Simulation summary

| compound | space group | system | functional | remark | substitution energy [eV] |
|---|---|---|---|---|---|
| chalcopyrite-type zinc germanium phosphide | - | Zn-site Mg, substitution level 1/8 | optB88-vdW | doubtful: it includes the strain energy of another functional's geometry | -0.38 |
| Al$_{6}$P$_{2}$As$_{3}$Sb | P3m1, #156 | As-site Se (site 3 of 3), substitution level 1/12 | DFT-LDA | doubtful: it includes the strain energy of another functional's geometry | 0.32 |